{"compound": "Mn6Fe6GeSi3", "space_group": "R-3m, no. 166", "method": "r²SCAN", "NN Fe–Si separation [angstrom]": 2.36, "NN Mn–Fe separation [angstrom]": 2.39, "nearest-neighbour spacing d(Mn–Mn) [angstrom]": 2.43, "NN Fe–Ge separation [angstrom]": 2.48}
{"compound": "ScHfNiIr", "space_group": "F-43m, no. 216", "method": "r²SCAN", "NN Hf–Ni separation [angstrom]": 2.78, "NN Sc–Ir separation [angstrom]": 2.78, "NN Sc–Ni separation [angstrom]": 2.78}
{"compound": "Ag3ZrF8", "space_group": "Pm-3m, no. 221", "method": "r²SCAN", "NN Zr–F separation [angstrom]": 2.14, "NN Ag–F separation [angstrom]": 2.44}
{"compound": "CsIrHF6", "space_group": "P1", "method": "r²SCAN", "NN H–F separation [angstrom]": 1.06, "NN Ir–F separation [angstrom]": 1.88, "NN Cs–F separation [angstrom]": 2.99}
{"compound": "Tl3Nd2PmSe6", "space_group": "C2/m", "method": "r2SCAN+rVV10", "NN Pm–Se separation [angstrom]": 2.94, "NN Nd–Se separation [angstrom]": 2.96, "NN Tl–Se separation [angstrom]": 3.30}
{"compound": "Ba3LaTc2O9", "space_group": "P6_3/mmc, no. 194", "method": "r²SCAN", "NN Tc–O separation [angstrom]": 1.92, "NN La–O separation [angstrom]": 2.36, "NN Ba–O separation [angstrom]": 2.75}
{"compound": "Na2Sr3Br8", "space_group": "C2/m, no. 12", "method": "r2SCAN+rVV10", "NN Na–Br separation [angstrom]": 2.82, "NN Sr–Br separation [angstrom]": 2.98}
{"compound": "K3Mg2CoF9", "space_group": "P-3m1, no. 164", "method": "r2SCAN+U", "NN Mg–F separation [angstrom]": 1.99, "NN Co–F separation [angstrom]": 2.04, "NN K–F separation [angstrom]": 2.82}
{"compound": "Hf3Fe4Ge2Si2", "space_group": "Immm", "method": "r²SCAN", "NN Fe–Si separation [angstrom]": 2.35, "NN Fe–Ge separation [angstrom]": 2.40, "NN Hf–Si separation [angstrom]": 2.74, "NN Hf–Ge separation [angstrom]": 2.76}
{"compound": "BaSrIr2", "space_group": "Amm2", "method": "r²SCAN", "nearest-neighbour spacing d(Ir–Ir) [angstrom]": 2.41, "NN Sr–Ir separation [angstrom]": 3.07, "NN Ba–Ir separation [angstrom]": 3.16}
{"compound": "Cu2MnO4", "space_group": "I4_1/amd, no. 141", "method": "r2SCAN+U", "NN Cu–O separation [angstrom]": 1.84, "NN Mn–O separation [angstrom]": 1.98}
{"compound": "Sc2Ni15Cu2", "space_group": "R-3m, no. 166", "method": "r²SCAN", "nearest-neighbour spacing d(Ni–Ni) [angstrom]": 2.34, "nearest-neighbour spacing d(Cu–Cu) [angstrom]": 2.37, "NN Sc–Ni separation [angstrom]": 2.83}
{"compound": "BiAuSe2", "space_group": "R-3m, no. 166", "method": "r2SCAN+rVV10", "NN Au–Se separation [angstrom]": 2.38, "NN Bi–Se separation [angstrom]": 2.93}
{"compound": "Au8Al2Si", "space_group": "Immm, no. 71", "method": "r²SCAN", "NN Au–Si separation [angstrom]": 2.49, "NN Au–Al separation [angstrom]": 2.69, "nearest-neighbour spacing d(Au–Au) [angstrom]": 2.77}
{"compound": "TlZnSbSe3", "space_group": "P2_1/m, no. 11", "method": "r2SCAN+rVV10", "NN Zn–Se separation [angstrom]": 2.47, "NN Sb–Se separation [angstrom]": 2.64, "NN Tl–Se separation [angstrom]": 3.21}
{"compound": "Cs2WBr2F4", "space_group": "I4/mmm, no. 139", "method": "r2SCAN+U+rVV10", "NN W–F separation [angstrom]": 1.95, "NN W–Br separation [angstrom]": 2.58, "NN Cs–F separation [angstrom]": 3.39}
{"compound": "CaGd2Po4", "space_group": "P2/m, no. 10", "method": "r2SCAN+rVV10", "NN Gd–Po separation [angstrom]": 3.12, "NN Ca–Po separation [angstrom]": 3.17}
{"compound": "Th2PuO6", "space_group": "P-3m1, no. 164", "method": "r2SCAN+U", "NN Pu–O separation [angstrom]": 2.35, "NN Th–O separation [angstrom]": 2.40}
{"compound": "MgAg6Zn6", "space_group": "Immm, no. 71", "method": "r²SCAN", "nearest-neighbour spacing d(Zn–Zn) [angstrom]": 2.56, "NN Ag–Zn separation [angstrom]": 2.69, "NN Mg–Ag separation [angstrom]": 3.03}
{"compound": "K2PI5", "space_group": "I4mm, no. 107", "method": "r2SCAN+rVV10", "NN P–I separation [angstrom]": 2.45, "NN K–I separation [angstrom]": 3.80}
{"compound": "CdTe", "space_group": "Pmmn, no. 59", "method": "r2SCAN+rVV10", "NN Cd–Te separation [angstrom]": 2.79}
{"compound": "TiNiPt3", "space_group": "C2/m, no. 12", "method": "r²SCAN", "NN Ni–Pt separation [angstrom]": 2.61, "NN Ti–Pt separation [angstrom]": 2.61}
{"compound": "Pt2AuIn4", "space_group": "R-3m", "method": "r²SCAN", "NN Pt–In separation [angstrom]": 2.71, "NN Pt–Au separation [angstrom]": 2.78}
{"compound": "jacutingaite (HgPt2Se3)", "method": "r²SCAN", "NN Pt–Se separation [angstrom]": 2.47, "NN Hg–Pt separation [angstrom]": 2.85}
{"compound": "Rb4Hg3Cl10", "space_group": "I4/mmm, no. 139", "method": "r2SCAN+rVV10", "NN Hg–Cl separation [angstrom]": 2.56, "NN Rb–Cl separation [angstrom]": 3.22}
{"compound": "RbBBr4", "space_group": "Pmn2_1, no. 31", "method": "r2SCAN+rVV10", "NN B–Br separation [angstrom]": 2.02, "NN Rb–Br separation [angstrom]": 3.30}
{"compound": "EuPt4Ag", "space_group": "F-43m, no. 216", "method": "r²SCAN", "nearest-neighbour spacing d(Pt–Pt) [angstrom]": 2.67, "NN Pt–Ag separation [angstrom]": 3.14, "NN Eu–Pt separation [angstrom]": 3.15}
{"compound": "Sc2IrPd3Sn4", "space_group": "P-4m2, no. 115", "method": "r²SCAN", "NN Pd–Sn separation [angstrom]": 2.53, "NN Ir–Sn separation [angstrom]": 2.65, "NN Sc–Sn separation [angstrom]": 3.08}
{"compound": "InNb3Te3", "space_group": "P21/m", "method": "r2SCAN+rVV10", "nearest-neighbour spacing d(Nb–Nb) [angstrom]": 2.68, "NN Nb–Te separation [angstrom]": 2.81, "NN In–Te separation [angstrom]": 3.27}
{"compound": "MnPdS4", "space_group": "Imma", "method": "r²SCAN", "NN Mn–S separation [angstrom]": 2.34, "NN Pd–S separation [angstrom]": 2.39}
{"compound": "TiTa", "space_group": "P4/mmm, no. 123", "method": "r²SCAN", "NN Ti–Ta separation [angstrom]": 2.81, "nearest-neighbour spacing d(Ta–Ta) [angstrom]": 2.84}
{"compound": "RbK2CeCl6", "space_group": "P21/c", "method": "r2SCAN+U", "NN Ce–Cl separation [angstrom]": 2.75, "NN K–Cl separation [angstrom]": 3.12, "NN Rb–Cl separation [angstrom]": 3.15}